the reaction MoH2Cp2* → MoHCp2* + H* on Mo(321) precovered with 10.8 NH per nm², 1.67 nm² cell | optB88-vdW//rev-vdW-DF2 (remark: the same calculation in rev-vdW-DF2 missed its lab check on clean surfaces' barriers; no saddle, as the path falls straight to the products) | energy of the highest point on the proposed path relative to the gas-phase reactant -0.01 eV
bare Ru(0001), band of the skeletal bend at Co bonded to six C and three Ru (mixed with the skeletal bend at Ru bonded to C, O and 9 Ru; one mode per cell) at the reacting site after the step CoCp(CO)2 → Co(C5H5)(CO)* + CO*, 1.0 nm² cell | r2SCAN+rVV10 (remark: such values missed their lab check in r2SCAN+rVV10; the product may have lower forms) | harmonic vibrational wavenumber ν̃ 464 1/cm | harmonic wavenumber ν̃ of the deuterated analogue (D instead of H) 463 1/cm
SrVO3(001)/wz-GaN(0001)/SrVO3(001) heterostructure in short circuit with VO2 electrode termination at both interfaces, single-domain ferroelectric 8 cation planes thick, misfit taken up by straining cubic perovskite SrVO3, abrupt interfaces | PBEsol with a finer k-mesh on r2SCAN+rVV10 geometries (remark: the same calculation in HSE06 missed its lab check; an electrode reconstructed; sensitive to spin; a band edge is near the Fermi level in r2SCAN+rVV10, so carriers may spill into the film; in GaN, electron barriers came out too high and hole barriers too low) | electron barrier Φe at the interface with negative bound polarization charge 1.21 eV | n-type SBH (polarization into the interface) -0.25 eV | depth of the valence-band maximum below the electrode Fermi level (P away from the interface) 0.71 eV | hole barrier Φh at the interface with positive bound polarization charge 2.17 eV
a-GaZnO (Ga:Zn = 2:1), O atom (bonded to 2 Ga and 1 Zn; 2.47 Å from the defect) at an O vacancy with two H 3.4 and 5.8 Å away (charge +2; as one H on metal and a hydroxyl; the missing O was bonded to 2 Ga and 1 Zn; the metals nearest to the vacant site are Ga at 1.7 Å, Ga at 2.0 Å, Zn at 2.2 Å, Ga at 3.3 Å and Zn at 3.4 Å) | LAK on r2SCAN geometries (remark: such values missed their lab check; a learned potential made the glass; includes a lasting rearrangement of the glass) | C_Q (e²qQ/h) of ¹⁷O 3.49 MHz
amorphous In-Ga oxide (In:Ga = 2:1), O atom (bonded to 3 In and 1 Ga at 1.85 to 2.40 Å), defect-free, quenched sample 6 | r2SCAN with semicore states (remark: such values missed their lab check; a learned potential made the glass) | C_Q (e²qQ/h) of ¹⁷O 2.20 MHz
BN (F-43m), Mg–O complex (Mg_B–O_N), minimum-energy configuration at every charge state | HSE06 hybrid DFT (remark: not checked against measurements) | lowest principal elastic dipole moment at charge 0 (positive sign: defect expands the lattice) 23.0 eV | P2 (q = 0), elastic dipole tensor eigenvalue with P1 ≤ P2 ≤ P3 (positive for expansion) 24.2 eV | largest principal value of the elastic dipole tensor in charge state 0 (positive for lattice expansion) 24.2 eV
HfN (Fm-3m), isolated [110] wire in vacuum, 0.43 nm in diameter,, 4 atoms/cell, cell formula Hf2N2 | r2SCAN meta-GGA (remark: not checked against measurements; magnetic here, unlike the bulk, perhaps spuriously) | energy per atom relative to the bulk crystal at 0 K 1.680 eV per atom | excess energy per unit nominal surface area at 0 K 2.51 J m⁻²
wurtzite-phase Al0.67Sc0.33N (0001) layer between two grounded Ti-terminated TiN (111) contacts, 8 cation planes thick, ordered alloy with zigzag chains of the rarer cation, rock-salt TiN strained to fit the film, single domain, with Al in place of the metal of the electrode's first plane at its top interface, at the bottom electrode | TASK on r2SCAN+rVV10 geometries (remark: the same calculation in r2SCAN+rVV10 missed its lab check; the electrode is strained by up to 5.6%; an interface reacted; includes any change in the interface's bonding) | Φn(P away from electrode) − Φn(P toward electrode) -1.14 eV
surface decomposition of SiI2N(CH3)2* to SiIN(CH3)2* + I* on the Si termination of Mo5Si3(110) | harmonic transition-state theory on rev-vdW-DF2 (remark: this method missed its lab check on barriers) | 200 °C forward rate constant, log10(k/s⁻¹) 11.7 | 300 °C forward rate constant, log10(k/s⁻¹) 11.9 | 400 °C forward rate constant, log10(k/s⁻¹) 12.0 | log10 of the reverse reaction rate per site in s⁻¹ at unit coverages and 300 °C 1.7
Si(100)-(2×1) with the dangling bond of every dimer atom saturated by one F, Si atom (in SiH4, which has no bond to the surface; bonded to 4 H) of reacted Si2H6 (split into H4Si (with no bond to the surface) and FH2Si (with F from the slab, on Si)), 0.85 nm⁻² coverage | r2SCAN on r2SCAN+rVV10 geometries (remark: other products may be lower) | Bader charge on Si in the ground state 2.58 e | Bader charge of Si with the core hole (hole charge included) 1.73 e | adsorbate Bader electron gain in the core-hole state (overstates charge transfer) 0.30
IrAl (Pm-3m), Mg randomly substituted for Al, defect-to-lattice-site ratio 11.8:100, corresponding to 24% of the aluminum positions | DFT (PBEsol) | minimum Mg–Mg nearest-neighbor distance 2.96 Å | minimum interatomic distance r_min for Mg-Al pairs 2.97 Å | minimum interatomic distance r_min for Mg-Ir pairs 2.57 Å | minimum Al–Al nearest-neighbor distance 2.99 Å | minimum interatomic distance r_min for Al-Ir pairs 2.52 Å | minimum Ir–Ir nearest-neighbor distance 2.89 Å
a-InGaO (In:Ga = 1:5), Ga atom (bonded to 5 O; 3.25 Å from the defect) at interstitial H (charge -1; as a hydroxyl; nearest metals Ga at 2.2 Å, Ga at 2.3 Å, In at 2.7 Å, Ga at 3.3 Å and Ga at 3.6 Å) | r2SCAN meta-GGA (remark: not checked against measurements; a learned potential made the glass; the structure isn't a minimum in HSE06; it may ionize in a larger cell; metals trap two of the electrons, and in HSE06 such forms are almost never as stable as charge +1; without the cell's charged background, about 0.2 eV higher per unit of positive charge; with the core hole its sign may differ) | Ga 1s binding energy shift without final-state effects, relative to the Ga average in the defect-free film 0.06 eV | initial-state chemical shift of the Ga 1s XPS binding energy from the same atom's defect-free value -0.10 eV
2×1-reconstructed Ge(001), otherwise H-terminated, reaction GeH2* → Ge* + H2(g) (elimination from an adsorbed fragment; the group's H leaves with one of its own H atoms) bridging neighbouring atoms of two dimers in one row (Ge and Ge), lateral cell area of 2.56 nm² | r2SCAN+rVV10 (remark: not checked against measurements) | activation barrier 1.60 eV | reverse barrier from the adsorbed products 1.05 eV
c-In2O3, Zn–vacancy complex (Zn_In–Vac_In), 6-fold O-coordinated In site (mean distance 2.18 Å) and 6-fold O-coordinated In site (mean distance 2.19 Å), total magnetic moment 4 μB for q = +2 and 3 μB for q = +1 | DD-r2SCAN + one-dimensional multiphonon theory with HSE06 coupling (remark: the same atoms are lower as another defect; the spin is unsure; the host also self-traps holes; other routes probably dominate; the repulsion is overstated; such values missed their lab check badly, and real capture can be far faster) | direct NMP hole capture cross section, 300 K, charge state +1 3e-21 cm²
twofold-coordinated O with a dangling bond (bonded to two Hf) near the a-HfO2/monolayer-MoS2 interface, 1.4 Å into the amorphous HfO2 from interface 2, total charge 0, reaction: O-H + H′2 → O-H′ + HH′ | HISS (remark: one path at one site in one model; not checked against measurements) | initial-state energy relative to the isolated neutral passivated site and gas-phase H2 0.26 eV | ETS − [E(neutral passivated site) + E(H2, gas)] 1.67 eV | relative energy of the final state (zero = neutral passivated site alone + H2 gas) 0.24 eV
2H-MoTe2 (P63/mmc) with Ta on 2% of the Mo sites (2.6×10²⁰ cm⁻³), bulk layered crystal, periodic array of neutral dopants, at the undoped r2SCAN+rVV10 lattice, no spin-orbit coupling | TASK on r2SCAN+rVV10 geometries (remark: not checked against measurements) | change in VBM energy due to doping, with the host atom cores as reference 0.034 eV | spectral weight retained by the valence band edge 94 % | VBM weight on Ta 2.3 % | shift of the conduction band minimum on doping, referenced to the host atomic cores 0.012 eV | conduction-band-edge spectral weight after doping 98 % | Ta contribution to the conduction band minimum 0.3 %